amorphous SiO2 with 4.1 OH per nm², band of the O-H stretch of hydrogen-bonded OH bonded to Si (the 2nd highest in wavenumber of 3 such; one mode per cell) at the reacting site before the step O-H* + O-SiMe2(NMe2)* → (O)2SiMe2* + HNMe2 (earlier: SiMe2(NMe2)2 binds at O-H and loses NMe2 as HNMe2), 1.5 nm² cell / r²SCAN+rVV10 (remark: one small patch, and a learned potential made the glass) / mean length of the stretching bonds 0.978 Å / Cartesian force constant between the bond's two atoms (along the bond) 41.2 eV/Å² / hydrogen-bond length from H to O 1.68 Å
Si(100)-2×1 saturated with one OH and one H per dimer (OH groups aligned on one side of the row), band of the O-H stretch of OH bonded to Si (2 modes per cell) at the reacting site before the step O-H* + MoO2Cl2 → O-MoO2Cl* + HCl, 1.2 nm² cell / r²SCAN+rVV10 / mean length of the stretching bonds 0.963 Å / Cartesian force constant between the bond's two atoms (along the bond) 49.2 eV/Å²
β-Si$_{3}$N$_{4}$(0001) with surface densities of 6.0 nm⁻² for NH$_{2}$ and 6.0 nm⁻² for NH, band of the antisymmetric C-H stretch of CH3 bonded to Si (4 modes per cell) at the reacting site after the step N-H* + SiMe3(NMe2) → N-SiMe2(NMe2)* + CH4, 1.5 nm² cell / rev-vdW-DF2 (remark: the product may have lower forms) / mean length of the stretching bonds 1.103 Å